Computed values

| formula | theory | remark | jump rate per path over the step edge to the lower terrace at 25 °C [s⁻¹] | jump rate per path over the step edge to the lower terrace at 100 °C [s⁻¹] | jump rate per path over the step edge to the lower terrace at 250 °C [s⁻¹] | jump rate per path over the step edge to the lower terrace at 400 °C [s⁻¹] |
|---|---|---|---|---|---|---|
| a single Cu adatom at a close-packed step, with Ta in every second site of its edge, of Cu(100) | transition-state theory on RPBE with PBEsol's prefactor | the same calculation in r2SCAN+rVV10 missed its lab check on barriers; the added element's arrangement is assumed | 48000 | 1.9e+06 | 1.2e+08 | 1.2e+09 |